Crystal & Case & Method & Remark & Highest harmonic frequency of the guest (host atoms fixed) [cm-1] & 2nd highest harmonic frequency of the guest (host atoms fixed) [cm-1] \\
\hline
amorphous SiO2 of low density & one He atom, at one cell's bottleneck, in a ring of 9 Si and 9 O atoms, centred 2.69 Å from the nearest atom of the undisturbed glass, closest contact He to O 2.71 Å, at the transition state & r2SCAN+rVV10 & the glass is a bond-switching model & 210 & 70 \\
organosilicate glass (SiCOH) with two methyl groups to three Si (modelled as Si27C18O45H54) & one Kr atom, at one cell's bottleneck, centred 1.93 Å from the nearest atom of the undisturbed glass, closest contact Kr to H 2.76 Å, at the transition state & r2SCAN+rVV10 & the glass is a bond-switching model & 80 & 70 \\